intermediate of the gas-phase ligand exchange Pt(acac)2 + AlI3 → Pt(acac)I + Al(acac)I2, singlet, with both the old and the new bonds, off the path; acac: acetylacetonate
functional: ωB97X-D3(BJ)
Al-O distance (bond that the reaction forms): 1.88 Å
Al-O Mayer bond order (bond that the reaction forms): 1.28